{"formula": "rock-salt TiC", "sg": "Fm-3m", "xc": "GGA-PBE", "electronic density of states near the Fermi level (within about 0.2 eV) [states/eV per atom]": 0.151, "avg. Fermi velocity v_F [10⁵ m/s]": 5.676}
{"formula": "ZrTaGe2", "sg": "Pmm2", "case": "uniaxially strained by -2.4% along [010]", "xc": "GGA-PBE", "electronic density of states near the Fermi level (within about 0.2 eV) [states/eV per atom]": 0.565, "strain-induced change in total energy [meV atom⁻¹]": 6.057, "longitudinal stress in uniaxial tension (+) or compression (−) [GPa]": -4.255}